Within HSE06, AlV4S8 (R3m) is found to have a calculated minimum direct band gap of 1.15 eV.
Within HSE06, MgSi5P2 (P-4m2) is found to have a calculated minimum direct band gap of 0.88 eV.
Within HSE06, BiAuO3 (Pbcm) is found to have a calculated minimum direct band gap of 2.30 eV, a calculated E_g (with SOC) of 1.86 eV, a mass density of 10.06 g/cm3 and a ΔE vs. competing phases of 2 meV/atom.
cubic double perovskite Sr2AlTaO6 was studied in r²SCAN, where its calculated minimum direct band gap equals 4.18 eV.
AgVF6 (C2/m) was studied in HSE06, where its calculated minimum direct band gap equals 2.17 eV and its calculated E_g (with SOC) equals 2.10 eV.
IrVO4 (Cmcm) was studied in HSE06, where its calculated minimum direct band gap equals 2.04 eV, its mass density equals 6.90 g/cm3 and its ΔE vs. competing phases equals 17 meV/atom.
Within HSE06, M-Nb2O5 (I4/mmm) is found to have a calculated minimum direct band gap of 3.29 eV. In experiments on Nb2O5 (orthorhombic, Pbam), the band gap is 3.5 eV.
Cd2PdO4 (P4_122) was studied in HSE06, where its calculated minimum direct band gap equals 2.66 eV.